compound & space group & method & result \\
\hline
(O2)Bi2F7 & C2/m & r2SCAN+rVV10 & magnitude of e²qQ/h at the O site 7.33 MHz; highest pure quadrupole resonance frequency of oxygen 2.07 MHz \\
M-type GdTaO4 & C2/c & DFT (r2SCAN) & magnitude of e²qQ/h at the Ta site 1978 MHz; highest pure quadrupole resonance frequency of tantalum 423 MHz \\
IrCuZn2 & I4/mmm & DFT (r2SCAN) & magnitude of e²qQ/h at the Zn site 6.15 MHz; highest pure quadrupole resonance frequency of zinc 1.85 MHz \\
Mg2Ir5B2P & P4/mbm & DFT (r2SCAN) & magnitude of e²qQ/h at the B site 0.317 MHz; highest pure quadrupole resonance frequency of boron 0.177 MHz; principal EFG component V$_{zz}$ at the P site 1.91 ×10²¹ V/m²; P quadrupolar asymmetry parameter η$_Q$ 0.00 \\